crystal, symmetry, case, method, result
MgTiSiO5, Cc, 300 K, r2SCAN meta-GGA, phononic part of the thermal conductivity 4.1 W m⁻¹ K⁻¹; isotopically pure lattice thermal conductivity 4.1 W m⁻¹ K⁻¹; phonon thermal conductivity for a grain size of 100 nm 3.4 W m⁻¹ K⁻¹; lattice contribution to the thermal diffusivity 1.6 mm²/s; volumetric heat capacity at constant volume 2.56 MJ/(m³ K); heat-capacity-weighted relative anharmonic linewidth (% of phonon frequency) 3.4
CrSnO4, P21/c, 600 K, r2SCAN+U, phononic part of the thermal conductivity 7.2 W m⁻¹ K⁻¹; isotopically pure lattice thermal conductivity 7.3 W m⁻¹ K⁻¹; phonon thermal conductivity for a grain size of 100 nm 5.4 W m⁻¹ K⁻¹; lattice contribution to the thermal diffusivity 2.1 mm²/s; volumetric heat capacity at constant volume 3.53 MJ/(m³ K); heat-capacity-weighted relative anharmonic linewidth (% of phonon frequency) 2.9
AuCrSe4, P2/m, 300 K, r2SCAN meta-GGA, a-axis phonon thermal conductivity κph 5.2 W m⁻¹ K⁻¹; lattice contribution to the b-axis thermal conductivity 23 W m⁻¹ K⁻¹; lattice thermal conductivity along the c axis 6.8 W m⁻¹ K⁻¹
ordered Hf0.5Ti0.5O2, P1, 600 K, r2SCAN meta-GGA, phononic part of the thermal conductivity 2.3 W m⁻¹ K⁻¹; isotopically pure lattice thermal conductivity 2.3 W m⁻¹ K⁻¹; phonon thermal conductivity for a grain size of 100 nm 2.0 W m⁻¹ K⁻¹; lattice contribution to the thermal diffusivity 0.68 mm²/s; volumetric heat capacity at constant volume 3.41 MJ/(m³ K); heat-capacity-weighted relative anharmonic linewidth (% of phonon frequency) 5.3
LaY3V4O16, C222, 300 K, r2SCAN meta-GGA, a-axis phonon thermal conductivity κph 7.1 W m⁻¹ K⁻¹; lattice contribution to the b-axis thermal conductivity 5.1 W m⁻¹ K⁻¹; lattice thermal conductivity along the c axis 5.2 W m⁻¹ K⁻¹
BeCN2, I-42d, 600 K, r2SCAN meta-GGA, phononic part of the thermal conductivity 9.7 W m⁻¹ K⁻¹; isotopically pure lattice thermal conductivity 9.7 W m⁻¹ K⁻¹; phonon thermal conductivity for a grain size of 100 nm 7.8 W m⁻¹ K⁻¹; lattice contribution to the thermal diffusivity 2.8 mm²/s; volumetric heat capacity at constant volume 3.45 MJ/(m³ K); heat-capacity-weighted relative anharmonic linewidth (% of phonon frequency) 2.2
Ba3ZnSb2O9, P-3m1, 300 K, r2SCAN meta-GGA, phononic part of the thermal conductivity 3.9 W m⁻¹ K⁻¹; isotopically pure lattice thermal conductivity 3.9 W m⁻¹ K⁻¹; phonon thermal conductivity for a grain size of 100 nm 2.9 W m⁻¹ K⁻¹; lattice contribution to the thermal diffusivity 1.5 mm²/s; volumetric heat capacity at constant volume 2.50 MJ/(m³ K); heat-capacity-weighted relative anharmonic linewidth (% of phonon frequency) 2.4
LuCuS2, P3m1, 300 K, r2SCAN meta-GGA, a-axis phonon thermal conductivity κph 6.0 W m⁻¹ K⁻¹; lattice contribution to the b-axis thermal conductivity 6.0 W m⁻¹ K⁻¹; lattice thermal conductivity along the c axis 4.4 W m⁻¹ K⁻¹